Crystal & Space group & System & Theory & Remark & Result & experimental value \\
\hline
monoclinic In$_{3}$Al$_{5}$Sb$_{8}$ & Cm, no. 8 & - & GGA-PBEsol & - & lattice constant a 29.11 Å; lattice constant b 4.458 Å; lattice constant c 7.686 Å; density 4.858 g/cm³; mean distance to the nearest neighbour 2.689 Å; β of the conventional cell 94.94 ° & - \\
monoclinic FeNbTe$_{4}$ & Pm, no. 6 & - & rev-vdW-DF2 & - & lattice constant a 6.232 Å; lattice constant b 3.638 Å; lattice constant c 12.96 Å; density 7.450 g/cm³; mean distance to the nearest neighbour 2.655 Å; β of the conventional cell 90.15 ° & - \\
monoclinic PtNi$_{5}$ & P2/m, no. 10 & - & GGA-PBE & - & lattice constant a 4.391 Å; lattice constant b 2.606 Å; lattice constant c 6.215 Å; density 11.41 g/cm³; mean distance to the nearest neighbour 2.498 Å; β of the conventional cell 90.76 ° & - \\
orthorhombic GeSi$_{7}$ & Cmm2, no. 35 & at p = 1.5 GPa & GGA-PBE & - & lattice constant a 3.870 Å; lattice constant b 9.436 Å; lattice constant c 9.497 Å; density 2.578 g/cm³; mean distance to the nearest neighbour 2.357 Å; shortest distance from Si to its first shell of neighbours 2.345 Å & - \\
monoclinic WReSnSe$_{6}$ & Cm, no. 8 & +2% biaxial strain parallel to (001) & PBE+D3(BJ) & - & lattice constant a 12.24 Å; lattice constant b 3.241 Å; lattice constant c 10.44 Å; density 8.055 g/cm³; mean distance to the nearest neighbour 2.586 Å; shortest distance from W to its first shell of neighbours 2.546 Å & - \\
DyAgCrO4 & P4/nmm & - & PBE+U & - & lattice constant a 3.610 Å; lattice constant c 13.45 Å & - \\
cubic Mn$_{6}$AlGaC$_{2}$ & Fm$\bar{3}$m, no. 225 & ε_[111] = -0.8%, uniaxial & GGA-PBE & - & lattice constant a 7.615 Å; density 6.775 g/cm³; mean distance to the nearest neighbour 2.060 Å; shortest distance from Al to its first shell of neighbours 2.683 Å; longest distance from Al to its first shell of neighbours 2.702 Å; mean transverse strain 0.239 % & - \\
trigonal Ge$_{7}$Si & P3m1, no. 156 & -1% biaxial strain parallel to (0001) & GGA-PBE & - & lattice constant a 4.003 Å; lattice constant c 13.30 Å; density 4.827 g/cm³; mean distance to the nearest neighbour 2.453 Å; shortest distance from Ge to its first shell of neighbours 2.424 Å; longest distance from Ge to its first shell of neighbours 2.511 Å & - \\
HfTiI8 & P2 & -0.5% uniaxial strain along [100] & PBE+D3(BJ) & - & lattice constant a 6.855 Å; lattice constant b 8.252 Å; lattice constant c 7.043 Å; density 5.437 g/cm³; mean distance to the nearest neighbour 2.706 Å; shortest distance from Ti to its first shell of neighbours 2.579 Å & - \\
tetragonal SnSi$_{4}$C$_{5}$ & I$\bar{4}$m2, no. 119 & - & GGA-PBEsol & - & lattice constant a 3.170 Å; lattice constant c 22.55 Å; density 4.265 g/cm³; mean distance to the nearest neighbour 1.923 Å; shortest distance from Sn to its first shell of neighbours 2.118 Å; longest distance from Sn to its first shell of neighbours 2.118 Å & - \\
CdZn4Se5 & R3m & -1% biaxial strain in the (0001) plane & GGA-PBEsol & - & lattice constant a 4.001 Å; lattice constant c 50.20 Å; density 5.503 g/cm³; mean distance to the nearest neighbour 2.451 Å; shortest distance from Se to its first shell of neighbours 2.429 Å; longest distance from Se to its first shell of neighbours 2.616 Å & - \\
tetragonal Ba$_{2}$TiSnO$_{6}$ & P4/mmm, no. 123 & ε_[001] = -1.2%, uniaxial & r²SCAN & - & lattice constant a 5.762 Å; lattice constant c 4.030 Å; density 6.669 g/cm³; mean distance to the nearest neighbour 2.171 Å; shortest distance from Ti to its first shell of neighbours 1.986 Å; longest distance from Ti to its first shell of neighbours 2.015 Å & - \\
tetragonal TiNbCN & P4/mmm, no. 123 & - & GGA-PBE & - & lattice constant a 3.102 Å; lattice constant c 4.368 Å; density 6.588 g/cm³; mean distance to the nearest neighbour 2.184 Å & - \\
Ti2CoAl3 & P4mm & - & GGA-PBEsol & - & lattice constant a 2.888 Å; lattice constant c 10.37 Å; density 4.527 g/cm³; mean distance to the nearest neighbour 2.601 Å; shortest distance from Ti to its first shell of neighbours 2.746 Å; longest distance from Ti to its first shell of neighbours 2.895 Å & - \\
monoclinic Ti$_{2}$Si$_{2}$N$_{4}$SO & Cm, no. 8 & -1.5% biaxial strain parallel to (001) & GGA-PBE & - & lattice constant a 5.256 Å; lattice constant b 9.708 Å; lattice constant c 5.200 Å; density 3.247 g/cm³; mean distance to the nearest neighbour 1.788 Å; shortest distance from Ti to its first shell of neighbours 1.860 Å & - \\
CuPt-ordered GaAlAs$_{2}$ & - & +2% biaxial strain parallel to (0001) & GGA-PBE & - & lattice constant a 4.141 Å; lattice constant c 19.71 Å; density 4.196 g/cm³; mean distance to the nearest neighbour 2.490 Å; shortest distance from As to its first shell of neighbours 2.484 Å; longest distance from As to its first shell of neighbours 2.524 Å & - \\
orthorhombic Pt$_{2}$Ge$_{3}$ & Pnma, no. 62 & ε_[001] = +1.6%, uniaxial & r²SCAN & - & lattice constant a 16.32 Å; lattice constant b 3.436 Å; lattice constant c 6.305 Å; density 11.42 g/cm³; mean distance to the nearest neighbour 2.509 Å; shortest distance from Ge to its first shell of neighbours 2.497 Å & - \\
IrCo9Al2 & P-3m1 & at 2.5 GPa & GGA-PBEsol & - & lattice constant a 3.958 Å; lattice constant c 9.761 Å; density 9.736 g/cm³; mean distance to the nearest neighbour 2.369 Å; mean distance from the Ir site to its 14 nearest neighbours 2.591 Å & - \\
monoclinic Fe$_{2}$Co$_{3}$Ni & Cm, no. 8 & - & GGA-PBE & - & lattice constant a 8.419 Å; lattice constant b 4.006 Å; lattice constant c 4.915 Å; density 8.519 g/cm³; mean distance to the nearest neighbour 2.403 Å; β of the conventional cell 125.3 ° & - \\
AlBN2 & Pmma & - & rev-vdW-DF2 & - & lattice constant a 6.759 Å; lattice constant b 2.755 Å; lattice constant c 5.013 Å; density 2.341 g/cm³; mean distance to the nearest neighbour 1.542 Å & - \\
tetragonal Mn2Sb & P4/nmm & -2.4% biaxial strain in the (001) plane & GGA-PBE & - & lattice constant a 3.811 Å; lattice constant c 6.611 Å; density 8.014 g/cm³; mean distance to the nearest neighbour 2.653 Å; shortest distance from Sb to its first shell of neighbours 2.702 Å; longest distance from Sb to its first shell of neighbours 2.793 Å & unstrained Mn2Sb (P4/nmm): density = 7 g/cm³; unstrained Mn2Sb (tetragonal, P4/nmm): a = 4.088 Å \\
hexagonal Ti$_{2}$SiPb & P$\bar{6}$m2, no. 187 & -1.5% biaxial strain parallel to (0001) & GGA-PBEsol & - & lattice constant a 3.419 Å; lattice constant c 7.476 Å; density 7.262 g/cm³; mean distance to the nearest neighbour 2.612 Å; shortest distance from Ti to its first shell of neighbours 2.494 Å; longest distance from Ti to its first shell of neighbours 2.494 Å & - \\
orthorhombic Cu$_{2}$CoSnS$_{4}$ & Fmm2, no. 42 & -1% biaxial strain parallel to (001) & GGA-PBEsol & - & lattice constant a 7.452 Å; lattice constant b 7.484 Å; lattice constant c 10.61 Å; density 4.860 g/cm³; mean distance to the nearest neighbour 2.247 Å; shortest distance from Cu to its first shell of neighbours 2.251 Å & unstrained Cu2CoSnS4 (tetragonal, I-42m): density = 4.577 g/cm³ (calculated from lattice parameters, X-ray) \\
HfZrO4 & P-4m2 & +0.8% biaxial strain in the (001) plane & GGA-PBE & - & lattice constant a 3.634 Å; lattice constant c 5.238 Å; density 8.009 g/cm³; mean distance to the nearest neighbour 2.079 Å; shortest distance from Hf to its first shell of neighbours 2.074 Å; longest distance from Hf to its first shell of neighbours 2.074 Å & - \\
monoclinic Si$_{2}$GeO$_{6}$ & C2, no. 5 & ε_[010] = -0.5%, uniaxial & GGA-PBE & - & lattice constant a 8.787 Å; lattice constant b 4.969 Å; lattice constant c 5.564 Å; density 3.073 g/cm³; mean distance to the nearest neighbour 1.642 Å; shortest distance from Ge to its first shell of neighbours 1.745 Å & - \\
hexagonal ReSSe & P6$_{3}$mc, no. 186 & at p = 4 GPa & rev-vdW-DF2 & - & lattice constant a 3.111 Å; lattice constant c 12.40 Å; density 9.493 g/cm³; mean distance to the nearest neighbour 2.434 Å; shortest distance from S to its first shell of neighbours 2.366 Å; longest distance from S to its first shell of neighbours 2.366 Å & - \\
cubic SrNbO$_{3}$ & Pm$\bar{3}$m, no. 221 & at p = 10 GPa & GGA-PBEsol & - & lattice constant a 3.955 Å; density 6.135 g/cm³; mean distance to the nearest neighbour 2.141 Å; mean distance from the Nb site to its 6 nearest neighbours 1.977 Å & SrNbO3 (cubic perovskite, Pm-3m) at ambient pressure: a = 4.023 Å \\
rhombohedral Al$_{3}$InO$_{6}$ & R3, no. 146 & - & GGA-PBE & - & lattice constant a 5.005 Å; lattice constant c 13.46 Å; density 4.976 g/cm³; mean distance to the nearest neighbour 1.912 Å & - \\
rhombohedral InBPAs & R3m, no. 160 & - & GGA-PBEsol & - & lattice constant a 3.738 Å; lattice constant c 19.01 Å; density 5.014 g/cm³; mean distance to the nearest neighbour 2.141 Å & - \\
monoclinic GaAl$_{2}$N$_{2}$P & P2$_{1}$, no. 4 & ε_[100] = +3%, uniaxial & GGA-PBE & - & lattice constant a 6.031 Å; lattice constant b 5.439 Å; lattice constant c 5.864 Å; density 3.655 g/cm³; mean distance to the nearest neighbour 2.017 Å; shortest distance from P to its first shell of neighbours 2.354 Å & - \\
HfSnSe4 & P-3m1 & - & PBE+D3(BJ) & - & lattice constant a 3.775 Å; lattice constant c 12.19 Å; density 6.771 g/cm³; mean distance to the nearest neighbour 2.697 Å & - \\
orthorhombic Li$_{12}$Mn$_{4}$SO$_{11}$ & Amm2, no. 38 & +1% biaxial strain parallel to (010) & GGA-PBEsol & not the ground state & lattice constant a 3.596 Å; lattice constant b 12.72 Å; lattice constant c 13.02 Å; density 2.850 g/cm³; mean distance to the nearest neighbour 1.897 Å; shortest distance from S to its first shell of neighbours 2.207 Å & - \\